[r²SCAN] Sn-decorated Σ3 (112)[1-10] coherent twin boundary of bcc W, sitting substitutionally on W positions, solute excess counted as 2.71 solute atoms per nm²: minimum Sn–W separation = 2.76 Å, Bader charge on the tin solute = -0.06 e, segregation-induced normal expansion of the grain boundary, relative to the undecorated boundary = 0.05 Å